Computed values

[DFT (LDA)] Mg2ZnAs2P4 (space group P-42m): volume per atom = 21.0 Å³ per atom
[DFT-PBEsol] MgAl2TiN4 (space group P-6m2): bulk modulus = 186 GPa
[DFT-PBE] LuAlO3 (space group R3c): volume per atom = 10.4 Å³ per atom
[DFT-PBEsol] MgZn4S4Se (space group Cm), V_{S}^{0} (site 4 of 4), 30-atom supercell: average outward displacement of the defect's nearest neighbors = -0.218 Å, largest displacement magnitude among host-lattice atoms = 0.567 Å
[rVV10] WSSe (space group R3m) (remark: doubtful: it includes the strain energy of another functional's geometry): ΔHf = -0.65 eV atom⁻¹
[DFT (r2SCAN)] Pd2Ni2GeSi3 (space group Pm): N(E) within ~0.4 eV of EF = 0.288 states/eV per atom
[DFT (r2SCAN)] CeNi2GaAs (space group I4mm), (100) slab, 4.1 Å thick layer (remark: doubtful: so small a gap may close between the k-points): computed band gap = 0.04 eV
[DFT-PBE] MgTe (space group Fm-3m), (001) slab, 11.9 Å thick layer: electron affinity χ = 4.28 eV